First-principles data

Calculations on Rb5AuI4 (space group I4/mmm) (+1% biaxial strain in the (001) plane) with DFT-r2SCAN yield a calculated electronic band gap of 3.36 eV. Calculations on trigonal indium tin antimonide (InSnSb) (space group P3m1, No. 156) with r2SCAN-L yield an electronic density of states near the Fermi level (within about 0.4 eV) of 0.381 states/eV per atom. With DFT-r2SCAN, we obtain for rhombohedral ordered In0.4Al0.6N (space group R3m, No. 160) (-1% (0001) biaxial strain) an a-axis length of 3.224 angstrom, a unit cell dimension c of 40.70 angstrom, a D_calc of 5.178 g/cm³, a nearest-neighbor distance averaged over all atoms of 1.924 angstrom, a shortest bond length from In to its first coordination sphere of 2.082 angstrom and a largest In–ligand distance in the first coordination shell of 2.174 angstrom. With DFT-r2SCAN, we obtain for Zr2PdN (space group P63/mmc) a basal-plane ρ_e-ph at 300 K of 91.36 μΩ-cm, a c-axis resistivity due to electron-phonon scattering at 300 K of 103.0 μΩ-cm, a λ_ep of 1.208 and an electron MFP at 300 K of 1.514 nm.